Calculated properties

| crystal | symmetry | theory | remark | result |
|---|---|---|---|---|
| orthorhombic Ba₅HfN₄F₂ | Amm2 | r2SCAN | - | dimensionless Fröhlich coupling strength for electrons 1.67; electron polaron stabilization energy 77 meV; polaron mass for electrons 0.81 m_0; Fröhlich α (holes) 2.62; binding energy of the hole polaron 123 meV; polaron-renormalized hole effective mass 2.5 m_0 |
| rhombohedral TlNdTe₂ | R3̄m | r2SCAN+rVV10 | - | mean atomic volume 36 Å3/atom |
| tetragonal CaHfV₂O₈ | I4̄m2 | r2SCAN | - | percent expansion of the a axis for 1% volume expansion 0.40; linear strain along c (%) per 1% increase in volume 0.21 |
| trigonal ordered W₀.₇₅Mo₀.₂₅SeS | P3m1 | r2SCAN + spin-orbit coupling | The undoped crystal's own electrons and holes change the coefficient by 10 μV/K or more up to 10¹⁹ per cm³ at 900 K, and the second set's often at heavier doping and lower temperature too. Those values hang on the gap, and on giving electrons and holes the same relaxation time. r2SCAN usually makes a gap too narrow. HSE06 gives these bands a gap of 0.96 eV | undoped electrical conductivity over relaxation time along the a axis at 600 K 0.0076 ×10¹⁸ per Ω m s; undoped electrical conductivity over relaxation time along the a axis at 900 K 0.13 ×10¹⁸ per Ω m s |